Calculated properties

Q: What does rev-vdW-DF2 give for Cu(CF3C(O)CC(CF3)O)(hfac) adsorbed on Al/Cu-terminated η2-CuAl(001) (axes b < c < a) (hfac: hexafluoroacetylacetonate) (remark: some starts fell apart, so it may be short-lived)?
A: The max. C-C bond length (adsorbate) is 1.55 angstrom and the largest C-F bond length inside the adsorbate is 1.40 angstrom.